[transition-state theory on r²SCAN+rVV10] a-SiO2 with 4.1 OH/nm², reaction O-H* + SiH4 → O-SiH3* + H2 (first ligand exchange), periodic surface cell, 1.45 nm² (remark: this method missed its lab check on barriers; one patch of a glass that a learned potential made): log10 of the surface reaction rate constant in s⁻¹, starting from the adsorbed state, at 300 °C = -0.9, log10 of the surface reaction rate constant in s⁻¹, starting from the adsorbed state, at 400 °C = 0.8
[B2GP-PLYP-D3(BJ)//ωB97X-D3(BJ)] dissociative electron attachment to gas-phase InCl3(PH3) yielding InCl2(PH3)⁻ + Cl (remark: not checked against measurements): thermochemical threshold at 0 K = 0.86 eV
[ωB97M-V/SMD//B3LYP-D4 with no outer waters] aqueous species Ru(NH2OH)3(H2O)3³⁺, octahedral, doublet, ligand bound by 2 O on N and 1 amine N, protonated at O on N and amine N ×2; ligand, in any protonation state: hydroxylamine: IAO partial charge of Ru = 1.29 e, average NH2OH ligand charge (IAO) = 0.37 e, ⟨q_IAO⟩ of the H₂O ligands = 0.20 e, q_IAO(most positive H) = 0.449 e, Nα − Nβ on Ru = 0.87
[PBEsol (partly with r²SCAN force constants) + T-matrix and Boltzmann transport] 4H-carborundum, carbon-site oxygen, 4H, hex. C site, net charge +1, 1 unpaired spin, 1E+20 defects/cc, excl. free-carrier scattering, orientation avg. (remark: the same calculation in r2SCAN missed its lab check on dopants that give free carriers; the defect's scattering is probably a little low; leaves out scattering by the defect's spin or reorientation; from a small supercell, whose images affect the defect strongly): phonon thermal conductivity at 200 K = 299 W m-1 K-1, phonon thermal conductivity at 400 K = 133 W m-1 K-1, phonon thermal conductivity at 600 K = 91.1 W m-1 K-1
[r²SCAN ΔSCF on r²SCAN+rVV10 geometries] pristine Mo(110), Ru atom (bonded to 7 C, and to Mo of the surface) of intact adsorbed tricarbonyl(2,3-dimethylbutadiene)ruthenium, adsorption density 0.89 nm⁻² (remark: not checked against measurements; at best metastable, as a reacted form is lower; less sure for a transition metal in a compound): core-level Ru 3d5/2 binding-energy shift (relative to Ru bonded to 7 C in gaseous Ru(dmbd)(CO)3, after adding the adsorbate-free surface's work function) = -2.09 eV, initial-state part of the Ru 3d5/2 shift (relative to Ru bonded to 7 C in gaseous Ru(dmbd)(CO)3, after adding the adsorbate-free surface's work function) = 0.42 eV, final-state (screening) part of the Ru 3d5/2 shift (relative to Ru bonded to 7 C in gaseous Ru(dmbd)(CO)3, after adding the adsorbate-free surface's work function) = -2.51 eV
[r²SCAN+rVV10 on rev-vdW-DF2 geometries] single Ca adatom on a free-standing pristine 1H-TaS2 monolayer (remark: this method missed its lab check; noisy, as this method makes the sheet falsely magnetic): adsorption energy at the most stable site, relative to the isolated atom (positive = bound) = 4.99 eV, saddle-point energy for permeation relative to the free atom = 0.50 eV
[r²SCAN+rVV10] (Sc, F) co-substituted perovskite SrTiO3 (1 Sc on Ti sites and 1 F on O sites per 4 formula units), lowest-energy config. found, stress = 0, SG P1, pseudocubic a ≤ b ≤ c (remark: this method missed its lab check; functionals disagree on how polar it is; the cell is polar, so this may be a frozen ferroelectric's response; omits the quantum motion that keeps real SrTiO3 non-polar): a-axis soft-mode frequency = 98 cm^-1, soft-mode wavenumber along b = 98 cm^-1, soft TO mode frequency for E ∥ c = 128 cm^-1, soft-mode fraction of the ionic dielectric constant along a = 0.11, relative contribution of the soft mode to the lattice dielectric constant along b = 0.41, fraction of the c-axis ionic permittivity due to the soft mode = 0.46
[DD-PBE0] F_O in low-density a-InGaZnO4 (5.53 g/cm³), site: O, original coordination: 2 Ga (1.81, 1.90 Å) + 1 In (2.14 Å), Fermi level: CBM, reference states: ½F2 and ½O2 (remark: a learned potential made the glass; not checked against measurements; one site in one model): charged-state formation energy (q = +1) = -0.72 eV